DFT results

| crystal | symmetry | case | method | remark | result |
|---|---|---|---|---|---|
| TcN | P63/mmc | - | PET-MAD-S 1.6 (machine-learned potential) | - | ΔEf -0.02 eV per atom |
| Ag3Bi | Pm-3m | - | PBE | - | electronic density of states near the Fermi level (within about 0.2 eV) 0.308 states/eV per atom; ⟨vF⟩ 10.63 10⁵ m/s |
| V2STe2 | P-6m2 | AFM, alternating (0001) planes | HSE06 | - | highest spin moment of any atom 1.333 μB |
| Cd2SSe | Amm2 | - | rVV10 | - | ΔEf -0.44 eV per atom |
| AgCuCl2 | R-3m | - | PET-OMat-S (machine-learned potential) | - | lowest q = 0 optical phonon frequency ν_opt (minus sign if imaginary) -45.49 1/cm |
| Ni11Ge2Te4 | P4mm | +1% biaxial strain in the (001) plane | rVV10 | - | perpendicular strain ε⊥ along the (001) normal -1.317 % |
| Ba2RuSnO6 | P4/mmm | ε_[100] = +2%, uniaxial | HSE06 | - | highest spin moment of any atom 1.479 μB |
| BaMnZn2 | P4/mmm | in the ferromagnetic phase | PBEsol | - | electronic density of states near the Fermi level (within about 0.4 eV) 0.657 states/eV per atom; electron spin polarization in an energy window around EF -15.80 %; highest spin moment of any atom 3.483 μB |
| TiMo2VTe8 | Pm | (001) in-plane biaxial strain of -2.4% | PBE+D3(BJ) | - | electronic density of states near the Fermi level (within about 0.4 eV) 0.518 states/eV per atom; total energy per atom referenced to zero strain 14.07 meV atom⁻¹; average in-plane stress (tensile positive) -3.338 GPa |
| AlGa3Sb4 | P-43m | - | PBE | doubtful: the gap is so narrow that the bands may be crossed or inverted | computed lowest direct band-gap energy E_dir 0.050 eV |
| antifluorite Na2S | Fm-3m | (001) in-plane biaxial strain of -0.8% | PET-OMat-S (machine-learned potential) | - | total energy per atom referenced to zero strain 0.475 meV atom⁻¹; average in-plane stress (tensile positive) -0.412 GPa |
| LiCs3BrICl2 | P4/mmm | - | PET-OMat-S (machine-learned potential) | - | volume per atom 46.0 Å^3/atom |
| Mg2CdZn3O6 | P3m1 | - | PBE+D3 | - | effective mass of electrons 0.22 m0 |
| cubic K2SnBr6 | Fm-3m | - | PBE | - | effective mass of electrons 0.35 m0 |
| Ba2TiSnO6 | P4/mmm | (100) in-plane biaxial strain of -1.6% | PET-MAD-S 1.6 (machine-learned potential) | - | total energy per atom referenced to zero strain 7.661 meV atom⁻¹; average in-plane stress (tensile positive) -5.859 GPa |
| Sr2TiPbO6 | Fm-3m | - | PBE | doubtful: it includes the strain energy of another functional's geometry | ΔEf -2.33 eV per atom |